Calculated properties

According to r²SCAN, La3Pd3Ge [Imm2] has a CIELAB lightness L* of 77, an a* (CIELAB colour) of 2, a color parameter b* of 6 and a CIELAB chroma of 6.